Calculated properties

## SbB₂As₃ (No. 187)
r2SCAN+D3(BJ) results
density of states within about 0.4 eV of the Fermi level: 0.161 states/eV per atom

## Fe₂OF₃ (No. 63), +1% biaxial strain in the (001) plane, other dimensions held
DFT (PBE) results
remark: not the ground state; doubtful
density of states within about 0.4 eV of the Fermi level: 0.674 states/eV per atom
spin polarisation near the Fermi level: -85.62 %

## IrCo₂ (No. 156), -1% uniaxial strain along [1-100]
DFT (PBE) results
density of states within about 0.4 eV of the Fermi level: 1.155 states/eV per atom
largest spin moment on one atom: 1.713 μB
energy relative to the unstrained cell: 1.460 meV/atom
uniaxial stress, positive in tension: -3.767 GPa

## W₃MoS₄Te₄ (No. 6), +1% uniaxial strain along [010]
PBE+D3(BJ) results
density of states within about 0.4 eV of the Fermi level: 0.325 states/eV per atom
energy relative to the unstrained cell: 0.959 meV/atom
uniaxial stress, positive in tension: 1.454 GPa

## WCoNi₂Si₈ (No. 99)
DFT (PBE) results
density of states within about 0.4 eV of the Fermi level: 0.300 states/eV per atom

## TaSbI (No. 187)
r2SCAN+D3(BJ) results
density of states within about 0.4 eV of the Fermi level: 0.700 states/eV per atom

## TaNbCN (P-6)
DFT (PBEsol) results
density of states within about 0.4 eV of the Fermi level: 0.405 states/eV per atom

## YbC₆ (No. 194), -0.75% biaxial strain in the (0001) plane
DFT (r2SCAN) results
density of states within about 0.4 eV of the Fermi level: 0.304 states/eV per atom
energy relative to the unstrained cell: 3.016 meV/atom
mean in-plane stress, positive in tension: -6.237 GPa

## Ge₂Si₅C₅ (No. 8), at 8 GPa
GFN1-xTB (tight binding) results
remark: doubtful: it relaxed to a cell whose proportions differ from the given one's by over 8%
density of states within about 0.4 eV of the Fermi level: 0.302 states/eV per atom

## GeMoO5 (Pmn21)
DFT (r2SCAN) results
density of states within about 0.4 eV of the Fermi level: 0.139 states/eV per atom

## FePdOSe (No. 6)
DFT (PBEsol) results
density of states within about 0.4 eV of the Fermi level: 0.812 states/eV per atom

## Ta₃CN₂ (No. 38), +2.25% uniaxial strain along [010], other dimensions held
DFT (PBE) results
density of states within about 0.4 eV of the Fermi level: 0.231 states/eV per atom
energy relative to the unstrained cell: 8.887 meV/atom
uniaxial stress, positive in tension: 10.68 GPa

## Mo₅B₂Si (No. 140), +2.4% biaxial strain in the (001) plane
DFT (PBEsol) results
density of states within about 0.4 eV of the Fermi level: 0.633 states/eV per atom
energy relative to the unstrained cell: 19.88 meV/atom
mean in-plane stress, positive in tension: 10.21 GPa

## SnSiGe₈C₂ (No. 8), +0.8% biaxial strain in the (010) plane
r2SCAN+rVV10 results
density of states within about 0.4 eV of the Fermi level: 0.081 states/eV per atom

## ZnFeSe2 (P-4m2), +2% uniaxial strain along [001]
rev-vdW-DF2 results
remark: doubtful
density of states within about 0.4 eV of the Fermi level: 0.750 states/eV per atom

## MgCr₄S₆ (No. 148)
DFT (PBEsol) results
density of states within about 0.4 eV of the Fermi level: 0.536 states/eV per atom
spin polarisation near the Fermi level: 2.00 %
largest spin moment on one atom: 2.488 μB